compound	symmetry	method	free f ion's effective moment at 300 K [μB]
monazite-type neodymium arsenate	-	the free ion's multiplets	3.7
Ce₄Si₃	No. 220	the free ion's multiplets	2.6
Ru₂SmSi₂	No. 139	the free ion's multiplets	1.6
Os₄Nd₃Ge₁₃	No. 223	the free ion's multiplets	3.7